compound; space group; system; method; result
Zn2CdMg2Te5; I-4m2, no. 119; -; AMSET without the carriers' screening of phonons (r2SCAN's bands fitted to HSE06's, with spin-orbit coupling); "hole mobility at 900 K (AMSET) 7 cm2/V·s; maximum p-type power factor at 900 K from AMSET 8.5 μW/(cm K²); p-type Seebeck coefficient S (10¹⁹ cm⁻³, 900 K, AMSET) 452 uV/K; ZT_max (p-type, T = 900 K, κph assumed) 0.55; second-best-axis μp at 900 K computed with AMSET 10 cm2/V·s; intrinsic hole–polar-phonon scattering rate at 900 K 228.1 per ps"
chalcopyrite CuBS2; -; temperature: 300, bands: hse06, doping: 19; r2SCAN's bands fitted to HSE06's (with spin-orbit coupling); band gap (+) or band overlap (−) of the band structure used, in HSE06 with SOC 2.74 eV
GaIn3Sb4; I-42m, no. 121; -; r2SCAN+rVV10; "κph,a (300 K, r2SCAN BTE) 11.92 W/mK; component of the lattice thermal conductivity tensor along b at 300 K (DFT-r2SCAN, BTE) 11.92 W/mK; lattice thermal conductivity κL in the c direction at 300 K from the phonon BTE with the r2SCAN functional 10.84 W/mK; phonon MFP at 50% of cumulative κL at 300 K from the Boltzmann transport equation with r2SCAN 255.9 nm; mean κ_lat at 300 K with no phonon–isotope scattering (r2SCAN phonon BTE) 11.61 W/mK; 4-phonon to total scattering rate ratio for heat-carrying modes (phonon BTE, r2SCAN, 300 K) 19.7 %"
ZnLa2O4; Pnma, no. 62; -; AMSET without the carriers' screening of phonons (r2SCAN's bands fitted to HSE06's, with spin-orbit coupling); "μn at 900 K from AMSET 4 cm2/V·s; peak n-type thermoelectric power factor S²σ at 900 K from AMSET 1.5 μW/(cm K²); S (AMSET, ne = 10¹⁹ cm⁻³, T = 900 K) -347 uV/K; zT_max (n-type, 900 K, assumed κ_lat) 0.12; μe (AMSET, 900 K, second-best axis) 4 cm2/V·s; inverse electron lifetime due to polar phonons in the impurity-free crystal at 900 K 659.6 per ps"